1. O(2×2)/Ru(0001) surface with hcp-site O at 1/4 ML coverage, C atom (bonded to 2 H and 2 C; one of 2 alike) of intact adsorbed (benzene)(1,3-cyclohexadiene)ruthenium, coverage 0.99 × 10¹⁴ cm⁻²: r2SCAN on r2SCAN+rVV10 geometries C Bader charge (ground state) 0.12 e
2. reaction SiH3SiHSiH3* → SiH3SiH* + SiH3* on Si/Ti-terminated C54-TiSi2(131) (axes a < b < c): RPBE//rev-vdW-DF2 (remark: not checked against measurements; an adsorbate has partly split) ΔE_r (each adsorbed species calculated separately) -0.83 eV
3. ZnO (P63mc) at a doping level of 2.6×10²¹ cm⁻³ (6.25% substitution of Zn by Nb), neutral dopants on a regular lattice, r2SCAN cell of the dopant-free crystal, SOC off: HSE06 on r2SCAN geometries (remark: this method missed its lab check) calculated ΔE_g on doping (host-like band edges) -0.232 eV
4. IrCl(CO)3 + N2H4 → Ir(NH2NH)(CO)3 + HCl (gas-phase protonolysis): PW6B95-D3(BJ)//ωB97X-D3(BJ) (remark: the same calculation in ωB97M-V missed its lab check on transition metals' reaction enthalpies) heat of reaction ΔH at 298 K 83.0 kJ/mol
5. Cu(100) (clean surface), HfCl4 adsorbed on a full inhibitor layer of (dimethylamino)trimethylsilane (bound by SiMe3(NMe2) → SiC5H14N* + ½ H2; 2.0 per nm²), supercell area of 1.01 nm²: optB88-vdW//r2SCAN+rVV10 (remark: not checked against measurements; it binds more strongly between the inhibitors) molecular ΔE_ads (negative for binding) -0.99 eV
6. cubic diamond (carbon), nitrogen–vacancy centre, charge -2, spin 1/2, about Cs symmetry, nucleus: C with 4 C at 1.53 to 1.55 Å, 2.45 Å from the atom with the most spin, mean of 2 alike, the lower in isotropic coupling's size of 2 such: HSE06 principal ¹³C hyperfine coupling constant of smallest magnitude 18.3 MHz, A(¹³C) principal value (second largest in magnitude) 18.5 MHz, ¹³C hyperfine principal value A_zz (largest in magnitude) 26.1 MHz, core-polarization contribution to the ¹³C isotropic hyperfine coupling constant -2.37 MHz
7. dissociation of adsorbed cyclo[C(CH3)CH2CH2CH2CH2] into cyclo[C(CH3)CH2CH2CH2CH]* and H* on Rh(111): rev-vdW-DF2 stretched C-H bond length in the TS geometry (bond breaking) 1.18 Å, absolute value of the transition-state imaginary frequency, frozen slab 106 1/cm, total net Bader charge of the adsorbed species in the TS geometry 0.04 e, ZPE correction to the forward barrier -0.04 eV
8. a-In-Ga-Zn-O (In:Ga:Zn = 3:1:2) containing an H_i defect, realization no. 1 of the 168-atom cell, electron chemical potential at the CBM, atomic reference ½H2: HISS (remark: a learned potential made the glass; not checked against measurements) E_f at the most stable site (q = +1) -0.94 eV, most-stable-site formation energy (charge -1, only hydridic H counted at -1) 0.41 eV, ΔE_f of OH adjacent to two trapped electrons at its lowest-energy site (q = -1) 0.41 eV
9. gas-phase abstraction reaction of WCl6 with SiH3 to give WCl5 and SiH3Cl: r2SCAN-D4//ωB97X-D3(BJ) (remark: the same calculation in ωB97M-V missed its lab check on transition metals' reaction enthalpies; strong spin-orbit coupling is left out) heat of reaction ΔH at 298 K -196.8 kJ/mol
10. threefold-coordinated Si atom with one dangling bond and three C neighbours, near the interface between Al2O3 and 4H-SiC(0001), 0.9 Å into the 4H-SiC from interface 1, the Si face, (0001), of 4H-SiC against Al2O3, total charge 0, reaction: Si• + H2 → Si-H + H: HISS (remark: one path at one site in one model; the same calculation in HSE06 missed its lab check) formation energy of the initial state from the neutral dangling bond and gas-phase H2 0.90 eV, ΔE_rxn (separated reactants → separated products) 0.69 eV
11. Mo monomer on Ta(110) with a quarter of the first-layer atoms replaced by Au: transition-state theory on r2SCAN+rVV10 (remark: not checked against measurements; the added element's arrangement is assumed) per-path rate constant for hopping in the lowest-barrier direction at 25 °C 8.4e-10 s⁻¹, per-path rate constant for hopping in the lowest-barrier direction at 100 °C 2.1e-05 s⁻¹, per-path rate constant for hopping in the lowest-barrier direction at 250 °C 2.1 s⁻¹, per-path rate constant for hopping in the lowest-barrier direction at 400 °C 1300 s⁻¹
12. Al-doped rutile TiO2 with 1 Al replacing Ti and 1 interstitial H per 8 formula units, lowest-energy configuration sampled, (110) thin film at +2% biaxial epitaxial strain, space group P1, axes referred to ideal rutile with a ≤ b: PBEsol on r2SCAN+rVV10 geometries (remark: not checked against measurements) average Born effective charge of Al along the a axis 3.59 e, average Born effective charge of Al along the b axis 3.56 e, mean cc component of the Born effective charge tensor of Al 3.91 e, average Born effective charge of Ti along the a axis 5.59 e, average Born effective charge of Ti along the b axis 5.68 e, mean cc component of the Born effective charge tensor of Ti 6.78 e